r²SCAN gives Zr3WN6 (Cmc21, no. 36) a formation energy of -1.42 eV per atom.

r2SCAN+U+rVV10 gives Ca3Fe3SbSi2O14 (P321, no. 150) a formation energy of -2.57 eV per atom.

r2SCAN+rVV10 gives AgCdGaTe3 (I-42d) a formation energy of -0.36 eV per atom.

HSE predicts that Sc2ZrO5 (Pnma, no. 62) has a formation energy of -3.54 eV per atom.

r²SCAN predicts that Y2Ge (P-62m) has a formation energy of -0.79 eV per atom.

r²SCAN predicts that orthorhombic lanthanum indium oxide (Pnma, no. 62) has a formation energy of -2.80 eV per atom.

r²SCAN predicts that Y4PtZn (F-43m, no. 216) has a formation energy of -0.61 eV per atom.

HSE predicts that Sm2(CN2)3 (C2/m, no. 12) has a formation energy of -0.80 eV per atom.